Crystal	Space group	Case	experiment	Method	Remark	Result
La3Zn8In3	C2/m, #12	O_{i}[0] center, 28-atom cell, chemical potentials of the pure elements	-	r2SCAN+D3(BJ)	doubtful: it includes the strain energy of another functional's geometry	defect formation energy -3.16 eV
Sr2Ag2ZrS5	C2/m	(010) surface, 7.7 Å film	-	TASK	-	E_vac − E_VBM 5.52 eV
AlB2-type MnB2	P6/mmm, #191	-	ordered moment = 2.6 μB (for Mn, 77 K)	MS1	-	N(E) within ~0.4 eV of E_F 0.166 states/eV per atom; max. atomic spin moment m_s 2.954 μ_B
Ti4CuSi4	C2/m	-	-	DFT (PBEsol)	-	N(E) within ~0.4 eV of E_F 0.481 states/eV per atom
MnCo3Al4	P4/mmm, #123	-	-	DFT (PBEsol)	-	total magnetic moment per atom 0.22 Bohr magnetons per atom
CsCl-type YIn	-	Ta_{Y} center, 1 out of 16	-	r2SCAN+D3(BJ)-ATM+SOC	-	substitution energy 3.04 eV
chalcopyrite ZnSiP2	I-42d, #122	Sn_{Si} center, doped with 10% tin	-	HSE06 hybrid DFT	-	a 5.427 angstrom; lattice parameter c 10.56 angstrom; average nearest-neighbor distance at the 4-coordinate dopant site 2.477 angstrom; change in average atomic volume 1.790 %
U2SbAsSe2 (010)	P21/m, #11	slab thickness = 6.0 Å	-	DFT (PBEsol)	-	computed bandgap energy 0.00 eV
Ba3Ru2O8	R-3m, #166	-	-	r2SCAN meta-GGA	-	volume 16.5 Å³/atom
TiNi4Au	F-43m, #216	V_{Ni}[0] center, 24-atom host supercell	-	HSE06 hybrid DFT	-	N(E) within ~0.4 eV of E_F 0.486 states/eV per atom
CsRb3Ca2H8	Amm2, #38	-	-	r2SCAN meta-GGA	-	hole eff. mass (directional harmonic avg.) 1.450 m_e; mixing energy relative to Cs2CaH4 and Rb2CaH4 in the I4/mmm structure 3.028 meV/atom
RhPtGe	F-43m	Co substituting for Rh, 1 in 8	-	HSE06 hybrid DFT	-	substitution energy 1.81 eV
CaMg14Hf	P4/mmm, #123	V_{Mg}[0] center (site 4 of 5), 32-atom cell, chemical potentials of the pure elements	-	HSE06 hybrid DFT	doubtful: it includes the strain energy of another functional's geometry	defect formation energy 1.42 eV
BaO2	Cmce, #64	S_{O} center (site 1 of 2), 1 out of 16	-	SevenNet-l3i5 (machine-learned potential)	-	substitution energy 0.66 eV
Cu6ZnGa	P-6m2, #187	-	-	v2-sregTM	-	N(E) within ~0.4 eV of E_F 0.292 states/eV per atom
TiVCoAl (110)	F-43m, #216	slab thickness = 8.4 Å	-	DFT (PBEsol)	-	computed bandgap energy 0.00 eV